First-principles data

1. F2 K2 O5 Pa2 (I4/mmm): DFT (r2SCAN) electron density of states mass 9.8 m_e, effective density of conduction states at 300 K 7.7e+20 per cm³, distance to the next conduction band 0.05 eV, hole mass 0.98 m_e, hole density of states mass 3.5 m_e, effective density of valence states at 300 K 1.6e+20 per cm³